Computed values

Sc3RhGa2 [P4/mmm], (110) surface, 7.0 Å film by GGA-PBEsol → calculated Eg 0.0 eV
GaBAs2 [Fmm2], point defect Cu_i^{×}, 32-atom simulation cell, with respect to the elemental phases by HSE06 (remark: doubtful: it includes the strain energy of another functional's geometry) → E_f 2.6 eV
Ca2Au4AgAl3 [P-4m2] by r2SCAN+rVV10 → electronic density of states near the Fermi level (within about 0.4 eV) 0.393 states/eV per atom
LuWO4Cl [P-1], point defect Va_Cl^{×}, 42-atom simulation cell, with respect to the elemental phases by mBEEF (remark: doubtful: it includes the strain energy of another functional's geometry) → E_f 3.2 eV
Ca3SiO4Br2 [P-1], (010) surface, 14.6 Å film by r2SCAN+rVV10 → calculated Eg 4.6 eV
GaAl2BP4 [P3m1] by HSE03 → calculated lowest direct bandgap 1.357 eV
La3Pd2Sn4(010) [C2/m], film 7.0 angstroms in thickness by r²SCAN → ⟨dNN⟩ 2.838 Å, extent of the slab's atomic coordinates along the surface normal 5.035 Å, min. internuclear distance 2.640 Å
Pb5CdS3Se3 [Pmm2], point defect Va_Pb^{×} (site 4 of 5), 24-atom simulation cell, with respect to the elemental phases by GGA-PBEsol → E_f 2.2 eV
TiTaMoIr(110) [F-43m], film 6.6 angstroms in thickness by GGA-PBEsol → electronic density of states near the Fermi level (within about 0.2 eV) 0.912 states/eV per atom
Ti3Sn [Pm-3m] by WC → electronic density of states near the Fermi level (within about 0.4 eV) 1.511 states/eV per atom
AuAg3In2 [P3m1], point defect Hg_Ag (site 4 of 6), site fraction 1/24 by r2SCAN+SOC (remark: doubtful: it includes the strain energy of another functional's geometry) → substitution energy E_sub 0.0 eV
Li4SrAs2 [R-3m] by mBEEF → harmonic mean of the directional hole effective masses 0.422 m₀
IrCo2NiGa4 [R-3m], (11-20) surface, 4.1 Å film by HISS → electronic density of states near the Fermi level (within about 0.2 eV) 0.280 states/eV per atom, maximum site-projected spin moment 1.904 μB
Au2Cu8Si(100) [C2/m], film 19.0 angstroms in thickness by HSE06 (remark: doubtful) → electronic density of states near the Fermi level (within about 0.2 eV) 0.243 states/eV per atom
Cs3Rb2I5 [C2/m] by r2SCAN+rVV10+SOC → calculated lowest direct bandgap 3.987 eV
TiRuFeGe [F-43m] by TASK → harmonic mean of the directional hole effective masses 0.210 m₀